Computed values

We ran HSE06 on CsNaLi6Si8O20 (C2/m) and found that its calculated E_g is 6.01 eV.